gaseous InMe(tBu), name: (tert-butyl)(methyl)indium by r²SCAN-D4//ωB97X-D3(BJ) (remark: not checked against measurements) → vertical ionization energy 6.54 eV, adiabatic ionization energy 5.72 eV, vertical electron affinity 0.88 eV, adiabatic electron affinity 1.27 eV, anion vertical detachment energy 1.44 eV
gaseous SbO2Br, name: bromodioxoantimony by ωB97M-V//ωB97X-D3(BJ) (remark: not checked against measurements) → vertical ionization energy 11.15 eV, adiabatic ionization energy 10.64 eV, vertical electron affinity 2.10 eV, adiabatic electron affinity 3.49 eV
gaseous YBr3, name: yttrium tribromide by CCSD(T)//ωB97X-D3(BJ) (remark: not checked against measurements) → vertical ionization energy 10.74 eV, adiabatic ionization energy 10.00 eV, vertical electron affinity 1.55 eV, adiabatic electron affinity 1.70 eV, anion vertical detachment energy 1.78 eV
gaseous TaCl4(OH), name: tetrachloro(hydroxo)tantalum by ωB97M-V//ωB97X-D3(BJ) (remark: not checked against measurements) → vertical ionization energy 11.28 eV, adiabatic ionization energy 10.02 eV, vertical electron affinity 2.15 eV, adiabatic electron affinity 2.45 eV, anion vertical detachment energy 2.80 eV
gaseous Ta(NtBu)(NH2), name: amido(tert-butylimido)tantalum by PBE0-D3(BJ)//ωB97X-D3(BJ) (remark: not checked against measurements) → vertical ionization energy 6.27 eV, adiabatic ionization energy 6.16 eV, vertical electron affinity 0.50 eV, adiabatic electron affinity 0.70 eV, anion vertical detachment energy 1.14 eV
gaseous SiH2(iBu), name: dihydrido(isobutyl)silicon by ωB97M-V//ωB97X-D3(BJ) (remark: not checked against measurements) → vertical ionization energy 7.76 eV, adiabatic ionization energy 6.63 eV, vertical electron affinity 0.68 eV, anion vertical detachment energy 1.79 eV
gaseous SiH3(tBu), name: (tert-butyl)silane by B2GP-PLYP-D3(BJ)//ωB97X-D3(BJ) (remark: not checked against measurements) → vertical ionization energy 9.94 eV, adiabatic ionization energy 8.95 eV
gaseous SiF3O, name: trifluorosiloxy radical by r²SCAN-D4//ωB97X-D3(BJ) (remark: not checked against measurements) → vertical ionization energy 13.23 eV, vertical electron affinity 3.53 eV, adiabatic electron affinity 4.29 eV, anion vertical detachment energy 5.00 eV